Relaxed structures from a DFT study of Ti on Si's site near the interface of pseudomorphic Si0.75Ge0.25 on Si(001)

They can include metastable forms and reference structures, such as a clean host or a free molecule. Learned potentials proposed many of the starting structures, and made any amorphous part.

A periodic cell (Ge30Si209Ti, charge -4), relaxed in r2SCAN:
240
Lattice="12.174 0 0 0 12.174 0 0 0 32.9198" pbc="T T T"
Si 7.917 0.594 0.682
Si 11.565 1.851 0.687
Si 3.037 3.029 0.71
Si 6.681 4.283 0.685
Ge 10.345 5.471 0.706
Si 1.828 6.681 0.707
Si 5.47 7.922 0.705
Ge 9.124 9.129 0.707
Ge 0.628 10.302 0.687
Si 4.268 11.562 0.713
Ge 0.015 0.021 2.082
Si 3.661 1.212 2.075
Ge 7.31 2.439 2.077
Si 10.973 3.629 2.099
Si 2.407 4.847 2.058
Si 6.104 6.104 2.051
Si 9.75 7.303 2.115
Si 1.233 8.472 2.106
Si 4.853 9.735 2.083
Si 8.472 10.972 2.082
Ge 4.247 5.495 3.433
Si 7.91 6.708 3.431
Si 1.866 0.604 3.456
Si 5.468 1.796 3.454
Si 9.167 3.029 3.466
Si 0.604 4.271 3.452
Si 11.58 7.885 3.466
Si 3.037 9.132 3.461
Si 6.668 10.351 3.451
Ge 10.307 11.563 3.487
Si 6.087 0 4.83
Ge 8.529 4.874 4.845
Si 0.007 6.072 4.845
Si 3.609 7.315 4.837
Si 7.289 8.514 4.781
Si 10.972 9.699 4.811
Si 2.468 10.969 4.814
Si 9.725 1.243 4.877
Ge 1.218 2.427 4.855
Ge 4.869 3.622 4.874
Si 7.891 0.644 6.206
Si 10.383 5.461 6.24
Si 1.821 6.678 6.22
Ge 5.477 7.882 6.203
Ge 9.13 9.082 6.187
Ge 0.618 10.355 6.204
Si 4.259 11.615 6.192
Si 11.544 1.816 6.253
Si 3.031 3.043 6.282
Si 6.706 4.251 6.261
Si -0.001 0.009 7.624
Si 3.659 1.217 7.613
Si 7.305 2.435 7.611
Si 10.97 3.64 7.616
Si 2.43 4.872 7.616
Si 6.08 6.05 7.62
Si 9.711 7.249 7.598
Si 1.21 8.493 7.575
Ge 4.88 9.788 7.592
Ge 8.544 10.986 7.596
Si 1.828 0.606 8.964
Si 5.474 1.856 8.97
Si 9.144 3.019 8.97
Si 0.614 4.259 8.988
Si 4.26 5.441 8.977
Si 7.905 6.648 8.966
Ge 11.539 7.918 8.978
Ge 3.007 9.136 8.992
Si 6.716 10.373 8.977
Si 10.379 11.572 9.017
Si 1.248 2.424 10.319
Si 8.506 4.824 10.323
Ge 7.321 8.526 10.344
Ge 6.115 0.029 10.368
Si 9.733 1.209 10.362
Si 4.863 3.641 10.367
Si 0.013 6.085 10.35
Ge 3.665 7.263 10.396
Si 10.954 9.756 10.405
Si 2.382 10.979 10.364
Ge 11.594 1.798 11.739
Si 3.021 3.038 11.719
Si 6.71 4.244 11.709
Ge 10.324 5.504 11.73
Si 7.947 0.627 11.784
Si 1.79 6.676 11.753
Si 5.519 7.883 11.762
Si 9.137 9.154 11.775
Si 0.614 10.336 11.764
Ge 4.222 11.576 11.763
Si 3.603 1.246 13.138
Si 7.309 2.452 13.119
Si 2.37 4.841 13.064
Si 6.208 6.084 13.064
Si 9.721 7.338 13.148
Si 1.261 8.519 13.118
Si 8.53 10.966 13.149
Ge 10.94 3.651 13.185
Ge 4.89 9.702 13.175
Si 0.012 12.132 13.157
Si 1.825 0.586 14.514
Ge 5.471 1.808 14.517
Si 9.072 3.064 14.534
Si 0.641 4.26 14.515
Ti 4.298 5.441 14.522
Si 7.929 6.701 14.527
Ge 11.579 7.951 14.506
Si 6.736 10.342 14.547
Si 10.355 11.552 14.513
Si 3.028 9.119 14.55
Ge 9.716 1.216 15.909
Ge 1.234 2.427 15.916
Si 8.507 4.878 15.909
Ge 0.025 6.074 15.93
Si 7.311 8.509 15.902
Si 10.947 9.768 15.922
Si 2.43 10.957 15.889
Si 6.09 12.132 15.913
Si 4.906 3.576 16.024
Si 3.634 7.361 15.959
Si 7.877 0.591 17.305
Si 11.562 1.825 17.312
Si 3.071 3.013 17.34
Si 6.721 4.255 17.319
Si 10.325 5.46 17.292
Si 1.855 6.712 17.33
Si 5.482 7.934 17.289
Si 9.125 9.125 17.276
Si 0.612 10.353 17.275
Si 4.254 11.55 17.272
Si 6.09 6.093 18.645
Si 9.737 7.3 18.642
Si 3.647 1.179 18.675
Si 7.327 2.428 18.672
Si 10.953 3.649 18.662
Si 2.447 4.863 18.663
Si 1.205 8.529 18.663
Si 4.884 9.746 18.66
Si 8.517 10.943 18.652
Si 0 12.166 18.654
Si 1.822 0.586 20.028
Si 5.483 1.819 20.012
Si 9.143 3.027 20.031
Si 0.614 4.26 20.012
Si 4.272 5.477 20.014
Si 7.911 6.696 20.005
Si 11.555 7.915 20.014
Si 3.047 9.133 20.009
Si 6.697 10.354 20.023
Si 10.344 11.556 20.01
Si 6.099 0.002 21.38
Si 9.752 1.202 21.385
Si 1.217 2.428 21.372
Si 4.876 3.648 21.37
Si 8.525 4.867 21.368
Si 12.171 6.085 21.372
Si 3.652 7.302 21.368
Si 7.307 8.518 21.371
Si 10.947 9.734 21.379
Si 2.431 10.941 21.388
Si 7.921 0.605 22.743
Si 11.573 1.817 22.743
Si 3.046 3.04 22.729
Si 6.701 4.256 22.73
Si 10.347 5.474 22.734
Si 1.825 6.694 22.73
Si 5.479 7.91 22.729
Si 9.124 9.128 22.74
Si 0.602 10.336 22.742
Si 4.265 11.563 22.733
Si 3.652 1.215 24.09
Si 7.312 2.432 24.095
Si 10.959 3.647 24.093
Si 2.433 4.866 24.088
Si 6.089 6.081 24.088
Si 9.74 7.298 24.093
Si 1.212 8.513 24.097
Si 4.872 9.734 24.091
Si 8.524 10.951 24.101
Si 0.003 12.166 24.1
Si 5.482 1.822 25.448
Si 4.262 5.474 25.446
Si 3.043 9.128 25.449
Si 1.829 0.607 25.454
Si 9.134 3.039 25.454
Si 0.608 4.259 25.451
Si 7.914 6.688 25.451
Si 11.561 7.905 25.456
Si 6.696 10.341 25.454
Si 10.349 11.561 25.457
Si 9.743 1.213 26.813
Si 1.217 2.433 26.812
Si 4.87 3.647 26.808
Si 8.524 4.861 26.811
Si 12.171 6.08 26.814
Si 3.651 7.3 26.807
Si 7.309 8.514 26.81
Si 10.959 9.733 26.813
Si 2.435 10.953 26.812
Si 6.087 12.168 26.81
Si 7.913 0.603 28.168
Si 11.567 1.826 28.174
Si 3.044 3.043 28.171
Si 6.695 4.252 28.169
Si 10.346 5.468 28.173
Si 1.825 6.695 28.17
Si 5.48 7.904 28.165
Si 9.133 9.126 28.172
Si 0.61 10.346 28.172
Si 4.26 11.563 28.173
Si 0.006 -0.001 29.53
Si 3.651 1.218 29.533
Si 7.3 2.425 29.532
Si 10.958 3.646 29.541
Si 2.435 4.87 29.529
Si 6.08 6.077 29.528
Si 9.737 7.295 29.528
Si 1.221 8.521 29.53
Si 4.871 9.73 29.523
Si 8.523 10.953 29.532
Si 1.827 0.608 30.893
Si 5.475 1.823 30.899
Si 9.126 3.033 30.891
Si 0.614 4.261 30.89
Si 4.256 5.477 30.897
Si 7.905 6.691 30.882
Si 11.565 7.903 30.877
Si 3.051 9.123 30.889
Si 6.694 10.344 30.886
Si 10.352 11.569 30.884
Si 8.496 4.859 32.231
Si 0.022 6.092 32.239
Si 7.276 8.509 32.238
Si 10.956 9.729 32.212
Si 2.472 10.957 32.238
Si 9.745 1.213 32.253
Si 1.221 2.434 32.251
Si 4.856 3.648 32.262
Si 3.648 7.3 32.266
Si 6.086 12.165 32.256

A periodic cell (Ge30Si209Ti, charge -3, net moment 1 μB), relaxed in r2SCAN:
240
Lattice="12.174 0 0 0 12.174 0 0 0 32.9198" pbc="T T T"
Si 7.916 0.595 0.682
Si 11.565 1.852 0.687
Si 3.039 3.029 0.707
Si 6.68 4.283 0.686
Ge 10.344 5.472 0.707
Si 1.83 6.681 0.706
Si 5.471 7.922 0.703
Ge 9.122 9.131 0.708
Ge 0.63 10.304 0.686
Si 4.27 11.562 0.711
Ge 0.014 0.022 2.081
Si 3.662 1.212 2.074
Ge 7.311 2.44 2.076
Si 10.972 3.632 2.098
Si 2.408 4.846 2.057
Si 6.105 6.104 2.051
Si 9.747 7.304 2.114
Si 1.23 8.475 2.104
Si 4.855 9.734 2.081
Si 8.472 10.974 2.082
Ge 4.249 5.494 3.435
Si 7.909 6.708 3.431
Si 1.867 0.606 3.457
Si 5.47 1.796 3.454
Si 9.166 3.031 3.465
Si 0.605 4.272 3.453
Si 11.578 7.887 3.466
Si 3.04 9.131 3.461
Si 6.669 10.351 3.451
Ge 10.307 11.565 3.487
Si 6.089 0 4.829
Ge 8.531 4.875 4.844
Si 0.004 6.073 4.847
Si 3.611 7.315 4.837
Si 7.29 8.515 4.779
Si 10.97 9.701 4.813
Si 2.466 10.969 4.814
Si 9.726 1.245 4.875
Ge 1.216 2.428 4.856
Ge 4.871 3.622 4.872
Si 7.894 0.646 6.202
Si 10.382 5.462 6.24
Si 1.821 6.678 6.218
Ge 5.48 7.883 6.201
Ge 9.129 9.084 6.186
Ge 0.617 10.354 6.203
Si 4.262 11.612 6.189
Si 11.542 1.817 6.253
Si 3.032 3.044 6.279
Si 6.708 4.251 6.258
Si 12.168 0.008 7.62
Si 3.657 1.216 7.61
Si 7.307 2.434 7.609
Si 10.969 3.642 7.615
Si 2.429 4.872 7.615
Si 6.08 6.05 7.619
Si 9.711 7.251 7.596
Si 1.208 8.495 7.574
Ge 4.881 9.787 7.591
Ge 8.546 10.989 7.593
Si 1.825 0.602 8.96
Si 5.477 1.853 8.969
Si 9.144 3.019 8.969
Si 0.612 4.261 8.988
Si 4.261 5.442 8.979
Si 7.907 6.649 8.965
Ge 11.537 7.92 8.975
Ge 3.008 9.136 8.992
Si 6.72 10.376 8.973
Si 10.378 11.572 9.018
Si 1.241 2.417 10.315
Si 8.507 4.825 10.32
Si 0.008 6.088 10.35
Ge 7.324 8.531 10.337
Ge 6.115 0.028 10.37
Si 9.732 1.209 10.362
Si 4.864 3.64 10.369
Ge 3.664 7.264 10.4
Si 10.955 9.756 10.405
Si 2.382 10.978 10.367
Ge 11.591 1.797 11.74
Si 3.017 3.025 11.708
Si 6.715 4.248 11.708
Ge 10.322 5.504 11.729
Si 7.949 0.628 11.786
Si 1.785 6.673 11.75
Si 5.53 7.885 11.755
Si 9.139 9.153 11.773
Si 0.614 10.334 11.767
Ge 4.223 11.573 11.766
Si 2.356 4.822 13.037
Si 3.603 1.245 13.137
Si 7.305 2.453 13.12
Si 6.194 6.085 13.057
Si 9.717 7.336 13.146
Si 1.261 8.515 13.119
Si 8.53 10.964 13.148
Ge 10.936 3.65 13.184
Ge 4.889 9.696 13.175
Si 0.012 12.132 13.156
Si 1.824 0.587 14.515
Ge 5.468 1.817 14.524
Si 9.072 3.061 14.535
Si 0.64 4.258 14.508
Ti 4.266 5.459 14.515
Si 7.923 6.696 14.52
Ge 11.576 7.949 14.504
Si 6.737 10.34 14.548
Si 10.355 11.551 14.512
Si 3.029 9.113 14.557
Ge 9.717 1.215 15.907
Ge 1.238 2.429 15.917
Si 8.505 4.877 15.909
Ge 0.032 6.074 15.926
Si 7.309 8.507 15.903
Si 10.95 9.767 15.92
Si 2.43 10.954 15.89
Si 6.087 12.135 15.914
Si 4.897 3.589 16.027
Si 3.641 7.373 15.991
Si 7.878 0.591 17.303
Si 11.563 1.825 17.307
Si 3.074 3.01 17.345
Si 6.72 4.249 17.319
Si 10.33 5.46 17.284
Si 1.854 6.716 17.337
Si 5.489 7.944 17.303
Si 9.128 9.123 17.272
Si 0.613 10.351 17.274
Si 4.253 11.549 17.274
Si 6.09 6.092 18.645
Si 9.739 7.298 18.64
Si 3.645 1.177 18.677
Si 7.326 2.428 18.674
Si 10.954 3.648 18.658
Si 2.447 4.861 18.663
Si 1.203 8.53 18.667
Si 4.886 9.752 18.668
Si 8.515 10.942 18.65
Si 0.002 12.165 18.652
Si 1.821 0.583 20.031
Si 5.483 1.817 20.015
Si 9.146 3.026 20.032
Si 0.614 4.258 20.012
Si 4.272 5.477 20.015
Si 7.914 6.696 20.008
Si 11.554 7.914 20.017
Si 3.046 9.131 20.012
Si 6.701 10.358 20.031
Si 10.347 11.555 20.008
Si 6.099 0.005 21.388
Si 9.752 1.202 21.385
Si 1.219 2.426 21.372
Si 4.874 3.647 21.372
Si 8.525 4.866 21.37
Si 12.173 6.083 21.37
Si 3.653 7.301 21.37
Si 7.305 8.518 21.375
Si 10.947 9.733 21.379
Si 2.432 10.939 21.39
Si 7.923 0.607 22.745
Si 11.575 1.816 22.74
Si 3.046 3.039 22.729
Si 6.701 4.256 22.731
Si 10.35 5.473 22.732
Si 1.827 6.692 22.73
Si 5.478 7.909 22.732
Si 9.126 9.128 22.741
Si 0.604 10.334 22.741
Si 4.264 11.563 22.735
Si 3.654 1.214 24.092
Si 7.31 2.434 24.097
Si 10.959 3.646 24.093
Si 2.435 4.864 24.088
Si 6.088 6.081 24.09
Si 9.74 7.298 24.094
Si 1.215 8.51 24.098
Si 4.872 9.734 24.092
Si 8.522 10.952 24.102
Si 0.005 12.164 24.1
Si 4.262 5.473 25.448
Si 1.831 0.605 25.455
Si 5.481 1.822 25.451
Si 9.135 3.04 25.456
Si 0.611 4.258 25.451
Si 7.914 6.689 25.453
Si 11.564 7.905 25.457
Si 3.044 9.127 25.45
Si 6.695 10.342 25.456
Si 10.351 11.562 25.459
Si 9.741 1.214 26.816
Si 1.219 2.432 26.812
Si 4.87 3.647 26.808
Si 8.521 4.862 26.814
Si -0.001 6.079 26.815
Si 3.653 7.299 26.806
Si 7.307 8.514 26.812
Si 10.959 9.733 26.814
Si 2.438 10.952 26.811
Si 6.086 12.169 26.812
Si 7.911 0.604 28.171
Si 11.569 1.826 28.173
Si 3.047 3.042 28.17
Si 6.694 4.253 28.171
Si 10.347 5.469 28.172
Si 1.829 6.694 28.168
Si 5.479 7.904 28.166
Si 9.132 9.127 28.173
Si 0.613 10.345 28.17
Si 4.261 11.562 28.174
Si 3.653 1.216 29.533
Si 7.299 2.426 29.533
Si 10.957 3.648 29.54
Si 2.438 4.869 29.528
Si 6.08 6.077 29.528
Si 9.735 7.295 29.527
Si 1.222 8.52 29.529
Si 4.873 9.73 29.523
Si 8.522 10.954 29.533
Si 0.006 12.172 29.529
Si 1.829 0.606 30.893
Si 5.475 1.823 30.9
Si 9.124 3.035 30.892
Si 0.616 4.261 30.891
Si 4.257 5.476 30.897
Si 7.904 6.692 30.883
Si 11.566 7.904 30.877
Si 3.054 9.121 30.889
Si 6.693 10.345 30.887
Si 10.353 11.57 30.886
Si 8.494 4.861 32.234
Si 0.021 6.093 32.242
Si 7.276 8.51 32.239
Si 10.954 9.73 32.216
Si 2.473 10.957 32.237
Si 9.743 1.214 32.256
Si 1.221 2.434 32.251
Si 4.857 3.648 32.261
Si 3.65 7.299 32.264
Si 6.087 12.166 32.255

A periodic cell (Ge30Si209Ti, charge -2), relaxed in r2SCAN:
240
Lattice="12.174 0 0 0 12.174 0 0 0 32.9198" pbc="T T T"
Si 7.917 0.596 0.683
Si 11.566 1.852 0.688
Si 3.041 3.029 0.707
Si 6.681 4.283 0.686
Ge 10.345 5.471 0.709
Si 1.832 6.681 0.706
Si 5.472 7.922 0.703
Ge 9.123 9.131 0.709
Ge 0.632 10.305 0.687
Si 4.272 11.562 0.71
Ge 0.015 0.022 2.081
Si 3.662 1.212 2.074
Ge 7.312 2.439 2.077
Si 10.971 3.631 2.098
Si 2.409 4.846 2.057
Si 6.106 6.104 2.051
Si 9.749 7.304 2.113
Si 1.231 8.475 2.103
Si 4.856 9.734 2.081
Si 8.473 10.974 2.081
Ge 4.25 5.493 3.435
Si 7.91 6.707 3.432
Si 1.868 0.605 3.458
Si 5.471 1.795 3.455
Si 9.166 3.029 3.466
Si 0.606 4.271 3.453
Si 11.58 7.888 3.467
Si 3.041 9.131 3.461
Si 6.671 10.35 3.452
Ge 10.309 11.564 3.487
Si 6.09 -0.001 4.829
Ge 8.531 4.873 4.844
Si 0.005 6.072 4.848
Si 3.611 7.315 4.836
Si 7.291 8.514 4.781
Si 10.97 9.702 4.815
Si 2.467 10.969 4.814
Si 9.725 1.242 4.878
Ge 1.215 2.428 4.856
Ge 4.871 3.621 4.871
Si 7.893 0.641 6.204
Si 10.382 5.461 6.24
Si 1.822 6.677 6.218
Ge 5.48 7.881 6.2
Ge 9.13 9.081 6.188
Ge 0.618 10.356 6.204
Si 4.262 11.611 6.189
Si 11.542 1.817 6.253
Si 3.032 3.043 6.275
Si 6.709 4.249 6.256
Si 12.168 0.011 7.622
Si 3.656 1.217 7.61
Si 7.307 2.432 7.608
Si 10.966 3.641 7.617
Si 2.428 4.871 7.614
Si 6.08 6.048 7.618
Si 9.712 7.247 7.598
Si 1.206 8.494 7.573
Ge 4.881 9.785 7.592
Ge 8.543 10.983 7.597
Si 1.826 0.606 8.964
Si 5.479 1.851 8.969
Si 9.14 3.018 8.972
Si 0.612 4.261 8.988
Si 4.261 5.44 8.977
Si 7.905 6.646 8.964
Ge 11.539 7.918 8.976
Ge 3.005 9.137 8.99
Si 6.717 10.368 8.979
Si 10.377 11.571 9.016
Si 1.241 2.423 10.32
Si 8.504 4.826 10.322
Ge 7.321 8.519 10.343
Ge 6.116 0.025 10.368
Si 9.732 1.208 10.36
Si 4.869 3.64 10.365
Si 0.007 6.083 10.351
Ge 3.659 7.262 10.394
Si 10.951 9.755 10.402
Si 2.38 10.978 10.366
Ge 11.59 1.796 11.74
Si 3.031 3.021 11.708
Si 6.712 4.246 11.716
Ge 10.319 5.503 11.728
Si 7.95 0.624 11.781
Si 1.784 6.677 11.751
Si 5.514 7.883 11.759
Si 9.136 9.151 11.771
Si 0.61 10.335 11.763
Ge 4.222 11.573 11.761
Si 2.345 4.816 13.04
Si 3.603 1.241 13.139
Si 7.313 2.448 13.118
Si 6.183 6.086 13.074
Si 9.714 7.333 13.142
Si 1.249 8.518 13.118
Si 8.529 10.963 13.146
Ge 10.933 3.651 13.18
Ge 4.885 9.699 13.176
Si 0.011 12.13 13.155
Si 1.823 0.584 14.514
Ge 5.475 1.811 14.517
Si 9.075 3.059 14.536
Si 0.628 4.258 14.516
Ti 4.25 5.449 14.521
Si 7.926 6.695 14.526
Ge 11.568 7.949 14.505
Si 3.02 9.117 14.55
Si 6.736 10.34 14.545
Si 10.354 11.55 14.511
Ge 9.718 1.213 15.907
Ge 1.231 2.425 15.915
Si 8.511 4.876 15.909
Ge 0.024 6.077 15.929
Si 7.313 8.509 15.901
Si 10.948 9.768 15.92
Si 2.426 10.953 15.891
Si 6.09 12.133 15.915
Si 4.901 3.58 16.021
Si 3.642 7.376 15.984
Si 7.881 0.589 17.303
Si 11.56 1.825 17.311
Si 3.062 3.023 17.338
Si 6.725 4.251 17.316
Si 10.328 5.461 17.291
Si 1.85 6.716 17.334
Si 5.498 7.934 17.298
Si 9.13 9.124 17.276
Si 0.609 10.353 17.276
Si 4.252 11.549 17.27
Si 6.092 6.09 18.65
Si 9.738 7.3 18.643
Si 3.65 1.185 18.669
Si 7.326 2.425 18.672
Si 10.954 3.649 18.661
Si 2.444 4.867 18.667
Si 1.202 8.533 18.666
Si 4.88 9.747 18.662
Si 8.517 10.942 18.651
Si 0 12.166 18.653
Si 1.824 0.59 20.023
Si 5.484 1.819 20.014
Si 9.144 3.027 20.032
Si 0.612 4.26 20.014
Si 4.271 5.478 20.017
Si 7.915 6.696 20.01
Si 11.555 7.914 20.017
Si 3.045 9.132 20.011
Si 6.698 10.353 20.024
Si 10.346 11.555 20.009
Si 6.096 0.002 21.382
Si 9.751 1.203 21.385
Si 1.22 2.429 21.371
Si 4.874 3.647 21.372
Si 8.526 4.866 21.372
Si -0.001 6.086 21.372
Si 3.654 7.304 21.37
Si 7.304 8.518 21.375
Si 10.948 9.735 21.38
Si 2.434 10.946 21.384
Si 7.921 0.606 22.743
Si 11.575 1.818 22.74
Si 3.046 3.041 22.73
Si 6.701 4.257 22.732
Si 10.35 5.475 22.734
Si 1.827 6.694 22.73
Si 5.479 7.91 22.733
Si 9.126 9.129 22.741
Si 0.606 10.339 22.739
Si 4.265 11.564 22.735
Si 3.655 1.216 24.093
Si 7.311 2.433 24.095
Si 10.96 3.647 24.092
Si 2.436 4.866 24.089
Si 6.089 6.082 24.091
Si 9.74 7.299 24.094
Si 1.217 8.514 24.096
Si 4.873 9.736 24.093
Si 8.523 10.953 24.102
Si 0.006 12.166 24.099
Si 4.263 5.474 25.448
Si 1.832 0.606 25.454
Si 5.482 1.823 25.451
Si 9.135 3.04 25.454
Si 0.612 4.258 25.451
Si 7.915 6.69 25.452
Si 11.566 7.907 25.454
Si 3.046 9.128 25.45
Si 6.696 10.344 25.456
Si 10.352 11.563 25.456
Si 9.742 1.215 26.817
Si 1.221 2.434 26.812
Si 4.871 3.648 26.809
Si 8.522 4.863 26.814
Si 0.001 6.082 26.814
Si 3.654 7.301 26.807
Si 7.308 8.516 26.812
Si 10.96 9.735 26.814
Si 2.439 10.954 26.812
Si 6.086 12.17 26.813
Si 7.912 0.605 28.172
Si 11.57 1.827 28.175
Si 3.048 3.042 28.17
Si 6.695 4.254 28.171
Si 10.348 5.471 28.172
Si 1.83 6.695 28.169
Si 5.481 7.906 28.166
Si 9.133 9.129 28.173
Si 0.614 10.346 28.17
Si 4.262 11.563 28.174
Si 3.654 1.217 29.534
Si 7.3 2.427 29.532
Si 10.958 3.649 29.538
Si 2.439 4.869 29.528
Si 6.081 6.079 29.528
Si 9.736 7.296 29.526
Si 1.224 8.521 29.529
Si 4.875 9.731 29.524
Si 8.523 10.955 29.532
Si 0.007 12.172 29.529
Si 1.831 0.607 30.893
Si 5.477 1.823 30.9
Si 9.127 3.036 30.891
Si 0.618 4.261 30.89
Si 4.259 5.476 30.897
Si 7.905 6.692 30.882
Si 11.567 7.905 30.877
Si 3.056 9.122 30.889
Si 6.695 10.345 30.887
Si 10.354 11.57 30.885
Si 8.496 4.862 32.236
Si 0.021 6.094 32.243
Si 7.277 8.51 32.24
Si 10.956 9.731 32.218
Si 2.475 10.957 32.238
Si 9.744 1.215 32.257
Si 1.222 2.435 32.252
Si 4.859 3.649 32.261
Si 3.652 7.3 32.264
Si 6.088 12.166 32.255
